First-principles data

We ran r2SCAN+rVV10 shifted to the HSE06 gap on C9H7NS (P2_12_12_1) and found that its refractive index in the long-wavelength limit is 1.91, its ε_inf is 3.64, its refractive index at 589 nm is 2.00, its birefringence in the long-wavelength limit is 0.035, its Δn at 589 nm is 0.084 and its V-number is 12.

We ran r²SCAN on ScRu4Ge3 (I4/mmm) and found that its n(Sc 3d) per atom summed over filled states is 1.9, its occupied Sc 3d band centre relative to EF is -2.71 eV, its n(Ru 4d) per atom summed over filled states is 7.5, its occupied Ru 4d band centre relative to EF is -2.55 eV, its n(Ge 4s) per atom summed over filled states is 1.3 and its occupied Ge 4s band centre relative to EF is -9.92 eV.

We ran r2SCAN+rVV10 on TlAg2HfCl8 (P-1) and found that its shortest Hf–Cl distance is 2.45 Å, its shortest Ag–Cl distance is 2.60 Å and its shortest Tl–Cl distance is 2.67 Å.

When Na2Pb(BO3)2 (R-3) is calculated with r2SCAN + SOC, the r2SCAN gap with SOC is 2.17 eV.

When K3AuI (P21/m) is calculated with r2SCAN+rVV10, the first-neighbor distance r(Au–Au) is 2.86 Å, the shortest K–Au distance is 3.28 Å and the shortest K–I distance is 3.57 Å.

When Sc2InIrO8 (Cmmm) is calculated with r²SCAN, the imaginary part of the interband dielectric function at 0.5 eV is 6.8, the imaginary part of the interband dielectric function at 0.75 eV is 6.5, the imaginary part of the interband dielectric function at 1 eV is 5.0, the imaginary part of the interband dielectric function at 1.25 eV is 7.4, the imaginary part of the interband dielectric function at 1.5 eV is 12 and the imaginary part of the interband dielectric function at 2 eV is 9.7.

When Ba2Te2S5 (P-1) is calculated with r2SCAN+rVV10, the effective mass of holes at 8° to the bc-plane normal is 0.70 m_0, the effective mass of holes at 18° to the c-axis is 0.94 m_0 and the effective hole mass at 18 degrees from the direction perpendicular to the a–c plane is 4.5 m_0.

We ran r2SCAN+U on SrGd2Co2O7 (P2_1) and found that its me* along a is 7.7 m_0 and its effective mass of electrons along the crystallographic b axis is 8.9 m_0.